[DD-RSH-CAM] rhombohedral Bi2Se3 [R-3m, No. 166], gallium dopant on a bismuth site (Ga(Bi)) (remark: a further charge may be stable; this method missed its lab check): only stable charge state = 0.00 e
[r2SCAN+rVV10 with HSE06 band edges] Mg3CdTe4 [P-43m, No. 215], sulfur dopant on a tellurium site (S(Te)), atomically ordered alloy: only stable charge state = 0.00 e
[r2SCAN+rVV10 with HSE06 band edges] wurtzite CdS [P63mc], Se on S's site: only stable charge state = 0.00 e
[HSE06] rhombohedral Sb2Te3, rhodium dopant on an antimony site (Rh(Sb)) (remark: this method missed its lab check): only stable charge state = 0.00 e
[r2SCAN with HSE06 band edges] zinc-blende ZnSe, calcium dopant on a zinc site (Ca(Zn)): only stable charge state = 0.00 e
[DD-RSH-CAM] Al8SbAs7 [F-43m, No. 216], nitrogen dopant on an antimony site (N(Sb)), atomically ordered alloy: only stable charge state = 0.00 e
[r2SCAN with HSE06 band edges] MgZn3Se4 [P-43m, No. 215], calcium dopant on a magnesium site (Ca(Mg)), atomically ordered alloy: only stable charge state = 0.00 e